Calculated properties

spinel ZnIn2O4 (Fd-3m) was studied in DFT-PBE (remark: doubtful), where its hole conductivity effective mass (directional harmonic mean) equals 1.671 m0.